First-principles data

SnF4(001), ligand transfer F* + Sn(acac)2 → acac* + SnF(acac), which hands acac to a top Sn atom (originally bonded to 6 F), surface unit cell of 1.65 nm² / r2SCAN+rVV10 (remark: the saddle covers only a later part of the step) / oxygen-tin distance in the transition-state geometry, for the bond that forms 2.08 angstrom / tin-fluorine distance in the transition-state geometry, for the bond that forms 2.29 angstrom / Sn-O distance at the transition state, a bond that the reaction breaks, shorter of two 2.73 angstrom / Sn-O interatomic distance at the saddle point, longer of two bonds the reaction breaks 3.94 angstrom / r(F-Sn) at the TS, bond broken 2.06 angstrom / minimum possible magnitude of the TS imaginary frequency 41 cm^-1